| formula | case | method | remark | valence band maximum of the slab's upper half relative to vacuum [eV] | local LUMO energy in the slab's upper half (vacuum level as zero) [eV] |
|---|---|---|---|---|---|
| Cl-exchanged Ge(110):H (one H per top Ge atom) with 0.7 H per nm² converted to Cl | surface unit cell of 1.36 nm² | HSE06//r2SCAN+rVV10 | r2SCAN+rVV10 missed its lab check on level shifts | -4.84 | -3.43 |